Calculated properties

Calculations on gaseous NiH(acac) (name: (acetylacetonato)hydridonickel) with G0W0@ωB97X-D3(BJ)//ωB97X-D3(BJ) (remark: not checked against measurements) yield a binding energy of occupied level 7 (counted from the highest, with levels of like energy grouped) of 10.5 eV, a binding energy of occupied level 8 (counted from the highest, with levels of like energy grouped) of 10.7 eV, a binding energy of occupied level 9 (counted from the highest, with levels of like energy grouped) of 10.8 eV, a binding energy of occupied level 10 (counted from the highest, with levels of like energy grouped) of 11.2 eV, a binding energy of occupied level 11 (counted from the highest, with levels of like energy grouped) of 11.7 eV and a binding energy of occupied level 12 (counted from the highest, with levels of like energy grouped) of 11.8 eV.

With G0W0@ωB97X-D3(BJ)//ωB97X-D3(BJ), we obtain for gaseous SOCl (name: chlorooxosulfur) (remark: not checked against measurements) a binding energy of occupied level 7 (counted from the highest, with levels of like energy grouped) of 14.6 eV, a binding energy of occupied level 8 (counted from the highest, with levels of like energy grouped) of 15.5 eV, a binding energy of occupied level 9 (counted from the highest, with levels of like energy grouped) of 15.9 eV, a binding energy of occupied level 10 (counted from the highest, with levels of like energy grouped) of 16.2 eV, a binding energy of occupied level 11 (counted from the highest, with levels of like energy grouped) of 16.6 eV and a binding energy of occupied level 12 (counted from the highest, with levels of like energy grouped) of 20.9 eV.

With G0W0@ωB97X-D3(BJ)//ωB97X-D3(BJ), we obtain for gaseous IrO(OH) (name: hydroxooxoiridium) (remark: not checked against measurements) a binding energy of occupied level 7 (counted from the highest, with levels of like energy grouped) of 29.9 eV and a binding energy of occupied level 8 (counted from the highest, with levels of like energy grouped) of 32.5 eV.

With G0W0@ωB97X-D3(BJ)//ωB97X-D3(BJ), we obtain for gaseous RuO2F2 (name: difluorodioxoruthenium) (remark: not checked against measurements) a binding energy of occupied level 7 (counted from the highest, with levels of like energy grouped) of 15.5 eV, a binding energy of occupied level 8 (counted from the highest, with levels of like energy grouped) of 17.1 eV, a binding energy of occupied level 9 (counted from the highest, with levels of like energy grouped) of 17.3 eV, a binding energy of occupied level 10 (counted from the highest, with levels of like energy grouped) of 17.5 eV, a binding energy of occupied level 11 (counted from the highest, with levels of like energy grouped) of 18.0 eV and a binding energy of occupied level 12 (counted from the highest, with levels of like energy grouped) of 30.6 eV.

Calculations on gaseous CoHCl2 (name: dichlorohydridocobalt) with G0W0@ωB97X-D3(BJ)//ωB97X-D3(BJ) (remark: not checked against measurements) yield a binding energy of occupied level 7 (counted from the highest, with levels of like energy grouped) of 12.3 eV, a binding energy of occupied level 8 (counted from the highest, with levels of like energy grouped) of 12.6 eV, a binding energy of occupied level 9 (counted from the highest, with levels of like energy grouped) of 12.7 eV, a binding energy of occupied level 10 (counted from the highest, with levels of like energy grouped) of 12.8 eV, a binding energy of occupied level 11 (counted from the highest, with levels of like energy grouped) of 13.5 eV and a binding energy of occupied level 12 (counted from the highest, with levels of like energy grouped) of 14.0 eV.

Calculations on gaseous MoCl2(CO) (name: carbonyldichloromolybdenum) with G0W0@ωB97X-D3(BJ)//ωB97X-D3(BJ) (remark: not checked against measurements; a ground state's spin is unsure) yield a binding energy of occupied level 7 (counted from the highest, with levels of like energy grouped) of 12.2 eV, a binding energy of occupied level 8 (counted from the highest, with levels of like energy grouped) of 12.5 eV, a binding energy of occupied level 9 (counted from the highest, with levels of like energy grouped) of 13.0 eV, a binding energy of occupied level 10 (counted from the highest, with levels of like energy grouped) of 13.1 eV, a binding energy of occupied level 11 (counted from the highest, with levels of like energy grouped) of 13.5 eV and a binding energy of occupied level 12 (counted from the highest, with levels of like energy grouped) of 16.5 eV.

Calculations on gaseous SbHBr (name: bromohydridoantimony) with G0W0@ωB97X-D3(BJ)//ωB97X-D3(BJ) (remark: not checked against measurements) yield a binding energy of occupied level 7 (counted from the highest, with levels of like energy grouped) of 17.5 eV, a binding energy of occupied level 8 (counted from the highest, with levels of like energy grouped) of 18.3 eV and a binding energy of occupied level 9 (counted from the highest, with levels of like energy grouped) of 24.0 eV.

Calculations on gaseous SbCl4 (name: antimony tetrachloride) with G0W0@ωB97X-D3(BJ)//ωB97X-D3(BJ) (remark: not checked against measurements) yield a binding energy of occupied level 7 (counted from the highest, with levels of like energy grouped) of 14.0 eV, a binding energy of occupied level 8 (counted from the highest, with levels of like energy grouped) of 14.5 eV, a binding energy of occupied level 9 (counted from the highest, with levels of like energy grouped) of 14.9 eV, a binding energy of occupied level 10 (counted from the highest, with levels of like energy grouped) of 18.9 eV, a binding energy of occupied level 11 (counted from the highest, with levels of like energy grouped) of 25.0 eV and a binding energy of occupied level 12 (counted from the highest, with levels of like energy grouped) of 25.6 eV.